Calculations on the complex formed by a H interstitial and Hf-site Si in ZrHfO4 (Pc, no. 7) (spin-1/2 center of approximate C1 symmetry in the 0 charge state, polar o-phase, Hf and Zr ordered on alternate (001) planes) with r2SCAN on HSE06 geometries (remark: this charge is never the stable one) yield a net unpaired spin on all hydrogen atoms combined of 0.22 electrons, a net unpaired spin on all hafnium atoms combined of 0.01 electrons, a net unpaired spin on all oxygen atoms combined of 0.35 electrons, a net unpaired spin on all silicon atoms combined of 0.39 electrons and a net unpaired spin on all zirconium atoms combined of 0.03 electrons.
Calculations on the complex formed by a H interstitial and Zr-site Y in monoclinic ZrO2 (+1 charge state, S = 1/2, symmetry close to C1) with r2SCAN on HSE06 geometries (remark: a lower, rearranged state exists) yield a net unpaired spin on all hydrogen atoms combined of 0.00 electrons, a net unpaired spin on all oxygen atoms combined of 1.04 electrons, a net unpaired spin on all yttrium atoms combined of 0.01 electrons and a net unpaired spin on all zirconium atoms combined of -0.04 electrons.